First-principles data

Calculations on the (312) surface of CaZn9Si2 (space group I41/amd) with r²SCAN yield a specific surface energy of 0.70 J/m².